First-principles data

Formula; Space group; Functional; Remark; Result
HfMo3O6; No. 2; r2SCAN; the magnetic order is undecided; net magnetic moment μ 0.0 μB per atom
ScZr3N5; No. 8; r2SCAN; -; volume per atom 13 A^3/atom
Y2IrSe5; No. 12; r2SCAN+rVV10; -; volume per atom 23 A^3/atom
MnCo5Al6; Cmmm; r2SCAN; -; "largest local moment 3.14 Bohr magnetons; saturation magnetization 0.14 T; absolute spin polarisation at the Fermi level 50 %; energy of the lowest non-ferromagnetic order relative to the ferromagnetic state 10 meV per magnetic atom"
VO; No. 187; r2SCAN+U; -; calculated band gap 0.6 eV
Pr3Lu3CrSbTe (10-10); No. 174; r2SCAN; -; specific surface energy 0.9 J/m²
SnP2S7; No. 5; r2SCAN+rVV10; -; volume per atom 26 A^3/atom
VBrF2; P4/mmm; r2SCAN+U; -; ΔE_f -2.4 eV atom⁻¹